DFT results

Crystal  Space group  Functional  Result
HfTiOs2  #123  r2SCAN  minimum over directions of the r2SCAN phonon-limited resistivity ρ at 300 K 4.42 uOhm cm; ratio of the largest to the smallest principal resistivity calculated with r2SCAN 1.06; r2SCAN electron-phonon resistivity at 77 K in the Ziman approximation 0.56 uOhm cm; phonon-limited (1/ρ)(dρ/dT) at T = 300 K from r2SCAN 0.379 % per K; Drude scattering time τ at 300 K 67.4 fs; ħω_p (r²SCAN) 4.01 eV
Sc3AsS2  #71  r2SCAN  minimum over directions of the r2SCAN phonon-limited resistivity ρ at 300 K 22.35 uOhm cm
Pt6ZnGa  Fm-3m  r2SCAN  minimum over directions of the r2SCAN phonon-limited resistivity ρ at 300 K 29.43 uOhm cm; ratio of the largest to the smallest principal resistivity calculated with r2SCAN 1; r2SCAN electron-phonon resistivity at 77 K in the Ziman approximation 6.31 uOhm cm; phonon-limited (1/ρ)(dρ/dT) at T = 300 K from r2SCAN 0.343 % per K; Drude relaxation time at 300 K (r2SCAN) 6.0 fs; ħω_p (r²SCAN) 5.26 eV
HfCuAl2  #123  r2SCAN  minimum over directions of the r2SCAN phonon-limited resistivity ρ at 300 K 9.93 uOhm cm; ratio of the largest to the smallest principal resistivity calculated with r2SCAN 1.28; r2SCAN electron-phonon resistivity at 77 K in the Ziman approximation 1.81 uOhm cm; phonon-limited (1/ρ)(dρ/dT) at T = 300 K from r2SCAN 0.368 % per K; Drude relaxation time at 300 K (r2SCAN) 15.6 fs; ħω_p (r²SCAN) 5.20 eV
YCu2Si2  #139  r2SCAN  minimum over directions of the r2SCAN phonon-limited resistivity ρ at 300 K 9.26 uOhm cm; ratio of the largest to the smallest principal resistivity calculated with r2SCAN 1.07; resistivity due to phonon scattering at 77 K, calculated with Ziman's formula 1.22 uOhm cm; phonon-limited (1/ρ)(dρ/dT) at T = 300 K from r2SCAN 0.388 % per K; Drude relaxation time at 300 K (r2SCAN) 19.4 fs; ħω_p (r²SCAN) 5.10 eV
Mg2PtSi  P63/mmc  r2SCAN  minimum over directions of the r2SCAN phonon-limited resistivity ρ at 300 K 9.01 uOhm cm; ratio of the largest to the smallest principal resistivity calculated with r2SCAN 8.26; r2SCAN electron-phonon resistivity at 77 K in the Ziman approximation 1.86 uOhm cm; phonon-limited (1/ρ)(dρ/dT) at T = 300 K from r2SCAN 0.38 % per K; Drude relaxation time at 300 K (r2SCAN) 18.0 fs; ħω_p (r²SCAN) 4.62 eV
IrAl3  #194  r2SCAN  minimum over directions of the r2SCAN phonon-limited resistivity ρ at 300 K 23.77 uOhm cm
LaB6  #221  r2SCAN  minimum over directions of the r2SCAN phonon-limited resistivity ρ at 300 K 7.10 uOhm cm
SrOsPH  #129  r2SCAN  minimum over directions of the r2SCAN phonon-limited resistivity ρ at 300 K 16.64 uOhm cm; ratio of the largest to the smallest principal resistivity calculated with r2SCAN 101.12; r2SCAN electron-phonon resistivity at 77 K in the Ziman approximation 3.76 uOhm cm; relative temperature coefficient of the electron-phonon resistivity, d(ln ρ)/dT, at 300 K 0.38 % per K; Drude relaxation time at 300 K (r2SCAN) 24.0 fs; ħω_p (r²SCAN) 2.86 eV
LaPd3  #139  r2SCAN  minimum over directions of the r2SCAN phonon-limited resistivity ρ at 300 K 28.07 uOhm cm; ratio of the largest to the smallest principal resistivity calculated with r2SCAN 1.35; r2SCAN electron-phonon resistivity at 77 K in the Ziman approximation 7.23 uOhm cm; phonon-limited (1/ρ)(dρ/dT) at T = 300 K from r2SCAN 0.34 % per K; Drude relaxation time at 300 K (r2SCAN) 8.3 fs; ħω_p (r²SCAN) 4.18 eV
LaThP2  #123  r2SCAN  minimum over directions of the r2SCAN phonon-limited resistivity ρ at 300 K 16.30 uOhm cm; ratio of the largest to the smallest principal resistivity calculated with r2SCAN 1.01; r2SCAN electron-phonon resistivity at 77 K in the Ziman approximation 2.35 uOhm cm; phonon-limited (1/ρ)(dρ/dT) at T = 300 K from r2SCAN 0.37 % per K; Drude relaxation time at 300 K (r2SCAN) 15.9 fs; ħω_p (r²SCAN) 4.34 eV
CsSrAu4  #191  r2SCAN  minimum over directions of the r2SCAN phonon-limited resistivity ρ at 300 K 14.45 uOhm cm; ratio of the largest to the smallest principal resistivity calculated with r2SCAN 6.69; r2SCAN electron-phonon resistivity at 77 K in the Ziman approximation 4.71 uOhm cm; phonon-limited (1/ρ)(dρ/dT) at T = 300 K from r2SCAN 0.34 % per K; Drude scattering time τ at 300 K 12.9 fs; ħω_p (r²SCAN) 4.33 eV
BaMg3Hg2  P6/mmm  r2SCAN  minimum over directions of the r2SCAN phonon-limited resistivity ρ at 300 K 15.98 uOhm cm; ratio of the largest to the smallest principal resistivity calculated with r2SCAN 1.81; r2SCAN electron-phonon resistivity at 77 K in the Ziman approximation 4.51 uOhm cm; phonon-limited (1/ρ)(dρ/dT) at T = 300 K from r2SCAN 0.349 % per K; Drude relaxation time at 300 K (r2SCAN) 8.5 fs; ħω_p (r²SCAN) 5.02 eV
ZrReSi  #189  r2SCAN  minimum over directions of the r2SCAN phonon-limited resistivity ρ at 300 K 26.62 uOhm cm; ratio of the largest to the smallest principal resistivity calculated with r2SCAN 2.75; r2SCAN electron-phonon resistivity at 77 K in the Ziman approximation 4.96 uOhm cm; phonon-limited (1/ρ)(dρ/dT) at T = 300 K from r2SCAN 0.394 % per K; Drude scattering time τ at 300 K 20.5 fs; ħω_p (r²SCAN) 2.27 eV
Li5VB4  #166  r2SCAN  minimum over directions of the r2SCAN phonon-limited resistivity ρ at 300 K 8.11 uOhm cm; ratio of the largest to the smallest principal resistivity calculated with r2SCAN 9.86; r2SCAN electron-phonon resistivity at 77 K in the Ziman approximation 1.01 uOhm cm; relative temperature coefficient of the electron-phonon resistivity, d(ln ρ)/dT, at 300 K 0.43 % per K; Drude relaxation time at 300 K (r2SCAN) 18.0 fs; ħω_p (r²SCAN) 4.85 eV
ThRu2Si2  #139  r2SCAN  minimum over directions of the r2SCAN phonon-limited resistivity ρ at 300 K 10.33 uOhm cm; ratio of the largest to the smallest principal resistivity calculated with r2SCAN 2.7; r2SCAN electron-phonon resistivity at 77 K in the Ziman approximation 2.80 uOhm cm; phonon-limited (1/ρ)(dρ/dT) at T = 300 K from r2SCAN 0.373 % per K; Drude scattering time τ at 300 K 13.6 fs; ħω_p (r²SCAN) 4.49 eV
ThPaB4C2  Pmm2  r2SCAN  minimum over directions of the r2SCAN phonon-limited resistivity ρ at 300 K 17.57 uOhm cm; ratio of the largest to the smallest principal resistivity calculated with r2SCAN 2.37; r2SCAN electron-phonon resistivity at 77 K in the Ziman approximation 1.93 uOhm cm; phonon-limited (1/ρ)(dρ/dT) at T = 300 K from r2SCAN 0.48 % per K; Drude relaxation time at 300 K (r2SCAN) 19.2 fs; ħω_p (r²SCAN) 3.28 eV
Mg2HgIn  P4/mmm  r2SCAN  minimum over directions of the r2SCAN phonon-limited resistivity ρ at 300 K 5.97 uOhm cm; ratio of the largest to the smallest principal resistivity calculated with r2SCAN 1.03; r2SCAN electron-phonon resistivity at 77 K in the Ziman approximation 1.29 uOhm cm; phonon-limited (1/ρ)(dρ/dT) at T = 300 K from r2SCAN 0.345 % per K; Drude relaxation time at 300 K (r2SCAN) 8.9 fs; ħω_p (r²SCAN) 9.52 eV
Nb3Os  Fm-3m  r2SCAN  minimum over directions of the r2SCAN phonon-limited resistivity ρ at 300 K 7.23 uOhm cm; ratio of the largest to the smallest principal resistivity calculated with r2SCAN 1; resistivity due to phonon scattering at 77 K, calculated with Ziman's formula 0.86 uOhm cm; phonon-limited (1/ρ)(dρ/dT) at T = 300 K from r2SCAN 0.38 % per K; Drude relaxation time at 300 K (r2SCAN) 16.8 fs; ħω_p (r²SCAN) 6.36 eV
ThCoAl  #189  r2SCAN  minimum over directions of the r2SCAN phonon-limited resistivity ρ at 300 K 30.55 uOhm cm
TaBeB  #109  r2SCAN  minimum over directions of the r2SCAN phonon-limited resistivity ρ at 300 K 10.05 uOhm cm
B2 TiOs  Pm-3m  r2SCAN  minimum over directions of the r2SCAN phonon-limited resistivity ρ at 300 K 4.20 uOhm cm; ratio of the largest to the smallest principal resistivity calculated with r2SCAN 1; resistivity due to phonon scattering at 77 K, calculated with Ziman's formula 0.41 uOhm cm; phonon-limited (1/ρ)(dρ/dT) at T = 300 K from r2SCAN 0.40 % per K; Drude relaxation time at 300 K (r2SCAN) 65.9 fs; ħω_p (r²SCAN) 4.20 eV
WAl5  P6322  r2SCAN  minimum over directions of the r2SCAN phonon-limited resistivity ρ at 300 K 9.69 uOhm cm
SrPt2Zn2  I4/mmm  r2SCAN  minimum over directions of the r2SCAN phonon-limited resistivity ρ at 300 K 11.67 uOhm cm; ratio of the largest to the smallest principal resistivity calculated with r2SCAN 1.07; r2SCAN electron-phonon resistivity at 77 K in the Ziman approximation 2.46 uOhm cm; phonon-limited (1/ρ)(dρ/dT) at T = 300 K from r2SCAN 0.347 % per K; Drude scattering time τ at 300 K 16.3 fs; ħω_p (r²SCAN) 4.97 eV
TiMo2AlC2  #194  r2SCAN  minimum over directions of the r2SCAN phonon-limited resistivity ρ at 300 K 42.86 uOhm cm; ratio of the largest to the smallest principal resistivity calculated with r2SCAN 2.27; r2SCAN electron-phonon resistivity at 77 K in the Ziman approximation 5.47 uOhm cm; phonon-limited (1/ρ)(dρ/dT) at T = 300 K from r2SCAN 0.409 % per K; Drude relaxation time at 300 K (r2SCAN) 8.4 fs; ħω_p (r²SCAN) 3.33 eV
ThCoBN  #129  r2SCAN  minimum over directions of the r2SCAN phonon-limited resistivity ρ at 300 K 12.98 uOhm cm; ratio of the largest to the smallest principal resistivity calculated with r2SCAN 1.71; r2SCAN electron-phonon resistivity at 77 K in the Ziman approximation 1.61 uOhm cm; phonon-limited (1/ρ)(dρ/dT) at T = 300 K from r2SCAN 0.443 % per K; Drude scattering time τ at 300 K 12.2 fs; ħω_p (r²SCAN) 4.72 eV
CrB-type YSi  -  r2SCAN  minimum over directions of the r2SCAN phonon-limited resistivity ρ at 300 K 11.60 uOhm cm; ratio of the largest to the smallest principal resistivity calculated with r2SCAN 6.25; r2SCAN electron-phonon resistivity at 77 K in the Ziman approximation 2.67 uOhm cm; phonon-limited (1/ρ)(dρ/dT) at T = 300 K from r2SCAN 0.39 % per K; Drude relaxation time at 300 K (r2SCAN) 14.4 fs; ħω_p (r²SCAN) 3.79 eV
LiMg2Ag  Fm-3m  r2SCAN  minimum over directions of the r2SCAN phonon-limited resistivity ρ at 300 K 4.75 uOhm cm; ratio of the largest to the smallest principal resistivity calculated with r2SCAN 1; resistivity due to phonon scattering at 77 K, calculated with Ziman's formula 0.65 uOhm cm; phonon-limited (1/ρ)(dρ/dT) at T = 300 K from r2SCAN 0.38 % per K; Drude relaxation time at 300 K (r2SCAN) 17.4 fs; ħω_p (r²SCAN) 7.68 eV
Li2ZnGa  #216  r2SCAN  minimum over directions of the r2SCAN phonon-limited resistivity ρ at 300 K 7.02 uOhm cm; ratio of the largest to the smallest principal resistivity calculated with r2SCAN 1; resistivity due to phonon scattering at 77 K, calculated with Ziman's formula 0.97 uOhm cm; phonon-limited (1/ρ)(dρ/dT) at T = 300 K from r2SCAN 0.38 % per K; Drude relaxation time at 300 K (r2SCAN) 12.8 fs; ħω_p (r²SCAN) 7.39 eV
Sc3HgO  #221  r2SCAN  minimum over directions of the r2SCAN phonon-limited resistivity ρ at 300 K 24.45 uOhm cm; ratio of the largest to the smallest principal resistivity calculated with r2SCAN 1; resistivity due to phonon scattering at 77 K, calculated with Ziman's formula 2.20 uOhm cm; phonon-limited (1/ρ)(dρ/dT) at T = 300 K from r2SCAN 0.41 % per K; Drude relaxation time at 300 K (r2SCAN) 22.6 fs; ħω_p (r²SCAN) 2.98 eV
SrNiGe3  I4mm  r2SCAN  minimum over directions of the r2SCAN phonon-limited resistivity ρ at 300 K 17.77 uOhm cm; ratio of the largest to the smallest principal resistivity calculated with r2SCAN 1.55; resistivity due to phonon scattering at 77 K, calculated with Ziman's formula 3.26 uOhm cm; phonon-limited (1/ρ)(dρ/dT) at T = 300 K from r2SCAN 0.359 % per K; Drude relaxation time at 300 K (r2SCAN) 10.5 fs; ħω_p (r²SCAN) 4.82 eV
TiWRe2  Fm-3m  r2SCAN  minimum over directions of the r2SCAN phonon-limited resistivity ρ at 300 K 10.33 uOhm cm; ratio of the largest to the smallest principal resistivity calculated with r2SCAN 1; r2SCAN electron-phonon resistivity at 77 K in the Ziman approximation 1.26 uOhm cm; phonon-limited (1/ρ)(dρ/dT) at T = 300 K from r2SCAN 0.379 % per K; Drude scattering time τ at 300 K 30.4 fs; ħω_p (r²SCAN) 3.95 eV